Calculated properties

formula	system	method	electronic density of states near the Fermi level (within about 0.4 eV) [states/eV per atom]
antiperovskite Ca₃GeN	neutral N vacancy (VN), 35 atoms/cell	vdW-DF3-opt2	0.638